Computed values

| crystal | symmetry | functional | Debye temperature from elastic wave velocities [K] |
|---|---|---|---|
| MgZnSn2Se3Te | Cm, monoclinic | MACE-MPA-0 (machine-learned potential) | 169.7 |